[r2SCAN+rVV10] Ir(111) with 0.25 ML of O in fcc hollows, (2×2), band of the bend of CH bonded to two C and Ir (mixed with the C-C stretch of CH bonded to two C and Ir; the 4th highest in wavenumber of 6 such; one mode per cell) at the reacting site after the step RuCp2 → Ru(C5H5)* + C5H5*, lateral cell size 1.0 nm² (remark: the product may have lower forms): proportion of the band due to the named motion = 79 %
[RPBE on rescaled r2SCAN geometries] TiSi (space group Pnma), freestanding 2.93-nm-thick (100)-oriented thin film, 36 atomic layers thick, terminated on each side by Ti 0.86 Å above the next Si plane before relaxation, current in the [001] direction at 300 K (remark: not checked against measurements): ballistic electrical conductance per unit width with a rigid -0.2 eV shift of the Fermi level = 10.1 G₀/nm, ballistic electrical conductance per unit width with a rigid -0.1 eV shift of the Fermi level = 7.43 G₀/nm, ballistic electrical conductance per unit width with a rigid +0.1 eV shift of the Fermi level = 10.1 G₀/nm, ballistic electrical conductance per unit width with a rigid +0.2 eV shift of the Fermi level = 11.9 G₀/nm
[binary-encounter-Bethe (BEB) theory on G0W0 levels//ωB97X-D3(BJ)] gaseous CH2OMe, name: methoxymethyl radical (remark: this method missed its lab check): peak electron-impact TICS = 7.56 Å²
[DFT (r2SCAN)] Ta diffusion along the (11-22)[1-100] symmetric tilt grain boundary in hcp Ru (remark: this method missed its lab check): migration barrier of the Ta_Ru–V_Ru complex in the [1-100] direction = 2.12 eV, migration barrier of the Ta_Ru–V_Ru complex in the [11-2-3] direction = 1.58 eV
[r2SCAN with a full core hole] amorphous Ga-Zn mixed oxide with a molar Ga-to-Zn ratio of 1:5, O atom (neighbours Ga at 1.84 Å (which has 4 O), Zn at 1.87 Å (3 O), Zn at 1.94 Å (4 O); 2.41 Å from the defect) at an O vacancy (charge +2; the missing O was bonded to 1 Ga and 3 Zn; nearest metals Zn at 2.1 Å, Zn at 2.2 Å, Zn at 2.3 Å, Ga at 2.4 Å and Zn at 3.5 Å), 1 eV broadening, energies calibrated against the measured ZnO peak (remark: not checked against measurements; a learned potential made the glass; includes a lasting rearrangement of the glass): σ_peak (O K-edge absorption, 1st of 3 peaks) = 0.77 Mb, peak absorption cross section at the oxygen K edge (2nd peak out of 3) = 1.07 Mb, σ_peak (O K-edge XAS, peak 3 of 3) = 0.39 Mb
[binary-encounter-Bethe (BEB) theory on G0W0 levels//ωB97X-D3(BJ)] gaseous Ir(thd), name: (2,2,6,6-tetramethyl-3,5-heptanedionato)iridium (remark: not checked against measurements): electron-impact total ionization cross section (TICS) at 8 eV = 0.857 Å², electron-impact total ionization cross section (TICS) at 10 eV = 2.67 Å², electron-impact total ionization cross section (TICS) at 12 eV = 4.59 Å², electron-impact total ionization cross section (TICS) at 15 eV = 9.08 Å², electron-impact total ionization cross section (TICS) at 20 eV = 18.2 Å², electron-impact total ionization cross section (TICS) at 30 eV = 30.9 Å²
[r2SCAN+rVV10//rev-vdW-DF2] Si2Cl6(ads) on (Ni,Si)-terminated NiSi(111) with PF3(ads) already present at 2.6 nm⁻², simulation cell of 1.16 nm² in the surface plane (remark: the same calculation in rev-vdW-DF2 missed its lab check on clean surfaces): binding energy to the surface (negative if bound) = -0.53 eV, change in E_ads with respect to the pristine surface (positive = less strongly bound) = 0.04 eV
[ωB97M-V/SMD//B3LYP-D4 with no outer waters] [Pb(C2H7O7P2)(H2O)4]⁺ in aqueous solution, distorted pentagonal pyramidal, singlet, ligand bound by 2 phosphoryl O, protonated at alcohol O and phosphoryl O ×3; ligand, in any protonation state: 1-hydroxyethane-1,1-diphosphonate: lowest Wiberg bond order from Pb to the ligand's phosphoryl O = 0.19, greatest Pb–phosphoryl O bond order (Wiberg) to the ligand = 0.34, minimum Pb–water Wiberg bond order = 0.15, max Wiberg BO for Pb–aqua bonds = 0.18
[optB88-vdW on rev-vdW-DF2 geometries] pristine AlN(10-10), ordered monolayer of the carboxylic acid C12H22O2 (R-COOH → RCOO* + H*, R = undec-10-enyl, H* on a surface anion), grafting density 4.32 molecules/nm², 2 per simulation cell (remark: not checked against measurements): average reaction energy per adsorbate (uncoated surface and gas as reference, negative = favourable) = -5.21 eV
[a mean-field microkinetic model on optB88-vdW//rev-vdW-DF2 (worse than guessing on published processes)] thermal ALD of TiSi2 on Si/Ti-terminated C54-TiSi2(131) (axes a < b < c) from TiI4, then SiH4, then H2, doses: 10 Pa for 2 s then 100 Pa for 10 s then 100 Pa for 10 s, with 5 s purges (remark: this model missed its lab check; some by-products' volatility is assumed; saturation is unsure, as dense layers rebuild the surface; no growth of TiSi2; that may be false, as this functional puts deposition too far uphill): net growth per cycle of silicon at a deposition temperature of 100 °C = 0.00 atoms/nm², net growth per cycle of titanium at a deposition temperature of 100 °C = 0.00 atoms/nm², net growth per cycle of silicon at a deposition temperature of 200 °C = 0.00 atoms/nm², net growth per cycle of titanium at a deposition temperature of 200 °C = 0.00 atoms/nm²
[r2SCAN+rVV10 with PBEsol's Born charges and ε∞] rutile TiO2 with 2 In for Ti and 1 O vacancy in 24 formula units, lowest arrangement found, stress-free, space group P1, the ideal rutile cell's axes a ≤ b, single domain at 0 K and fixed strain (remark: this method missed its lab check; the rutile cell can't hold a distortion that may lower it; the cell is polar, so this may be a frozen ferroelectric's response; undoped rutile TiO2 comes out much too soft): relative permittivity εr in the c direction from the D–E chord between ±1 MV/cm = 219, induced polarization at 1 MV/cm in the stiffer direction along the c axis = 18.08 μC/cm², energy storage density at 1 MV/cm in the stiffer direction along the c axis = 7.85 J/cm³, induced polarization at 1 MV/cm in the softer direction along the c axis = 20.56 μC/cm², c-axis energy storage density (ESD) at 1 MV/cm for the softer polarity = 9.18 J/cm³
[r2SCAN+rVV10] (001)-oriented polar orthorhombic ZrO2 film (space group Pca2_1) between two short-circuited CoAl(110) electrodes, 8 cation planes thick, CsCl-type CoAl strained to fit the film, abrupt single-domain model, polarization counted from cubic fluorite, polarized from bottom to top, with one O moved from the film's outermost layer into the electrode at the bottom interface, one per 80 Å², neutral cell (remark: not checked against measurements; the electrode is strained by up to 6.5%): relaxed O–Al nearest-neighbor distance of the moved O = 1.83 Å